Simulation summary

Hf2Se3Te (Cm, No. 8), at 4 GPa | r2SCAN | density of states within about 0.2 eV of the Fermi level: 0.070 states/eV per atom
Mg3Sn2Te5 (C2/m) | r2SCAN+SOC | mean electron mass: 0.25 electron masses